Simulation summary

compound; space group; system; functional; remark; softest optical mode frequency at q = 0 (negative if unstable) [1/cm]
Mn4WTi; #164; -; PBEsol; -; 102.3
ZrVCN; #99; -; PET-OMat-S (machine-learned potential); -; -37.13
Sr4CaHg; P4/mmm; -; PBEsol; -; 33.63
COTe; #160; P = 0.5 GPa; rVV10; -; 90.10
ordered MoS0.5Se1.5; #156; +3% biaxial strain parallel to (0001), zero out-of-plane strain; GFN1-xTB (tight binding); doubtful: it relaxed to a cell whose proportions differ from the given one's by over 8%; 11.92
BaMg2La; Fm-3m; -; PBEsol; -; 92.41
ordered Ga0.25Al0.75P; #25; biaxially strained by -1.5% in the (100) plane; PBEsol; -; 99.68
Cu7Rh2; #69; -; SevenNet-l3i5 (machine-learned potential); -; 96.29
Rh2CrCd; #123; -; PBEsol; -; 104.7
Zn4MgS3Se2; #119; -; PET-MAD-S 1.6 (machine-learned potential); -; 53.30
C5H5Br2N; #29; P = 1.5 GPa; PET-MAD-S 1.6+D3(BJ) (machine-learned potential); -; 19.24
BiHfSc; #139; -; PET-OMAD-S (machine-learned potential); -; 64.57
Ca2SbH; P4/nmm; -; PET-OMat-S (machine-learned potential); -; 67.55
HfAl2BaO6; #155; -; MACE-MPA-0 (machine-learned potential); -; -230.4
MgZnHg2Te4; I-42m; -; PET-MAD-S 1.6+D3(BJ) (machine-learned potential); -; 35.32
AlB2-type CrB2; #191; -; BEEF-vdW; doubtful; 429.4